At the GGA-PBEsol level, the (11$\bar{2}$0) face of hcp aluminium (10.0 Å thick film) shows a work function of 4.11 eV. Experimentally, Al (Fm-3m) has a work function of 4.1 eV (typical value). According to r2SCAN meta-GGA, the (100) face of Ag$_2$NiSn in P4/nmm (6.2 Å thick film) has a work function of 4.45 eV. At the r2SCAN meta-GGA level, the (100) face of iron diarsenide in Pnnm (7.9 Å thick film) shows a work function of 4.88 eV. At the r2SCAN+rVV10 level, the (100) face of MoRuAl$_4$ in Cmmm (4.5 Å thick film) shows a work function of 4.51 eV. According to DFT-LDA, the (10$\bar{1}$0) face of titanium monoaluminide in P$\bar{3}$m1 (10.2 Å thick film) has a work function of 4.22 eV. According to GGA-PBE, the (001) face of ordered CoGe$_{0.5}$Si$_{0.5}$ in P2$_1$ (13.5 Å thick film) has a work function of 4.40 eV. At the RPBE level, the (001) face of Ta$_6$Mo in C2/m (14.5 Å thick film) shows a work function of 3.15 eV. According to r2SCAN meta-GGA, the (111) face of LuIn$_3$ in Pm$\bar{3}$m (5.2 Å thick film) has a work function of 3.70 eV. According to GGA-PBEsol, the (10$\bar{1}$1) face of AuAg in R$\bar{3}$m (10.1 Å thick film) has a work function of 4.74 eV. According to GGA-PBE, the (100) face of CrB-type YGe (8.6 Å thick film) has a work function of 3.78 eV. According to GGA-PBEsol, the (100) surface of WTiO4 in I-4m2 (7.8 Å film) has a work function of 3.95 eV. At the GGA-PBEsol level, the (001) face of AgCuSn in I4/mmm (12.8 Å thick film) shows a work function of 4.38 eV.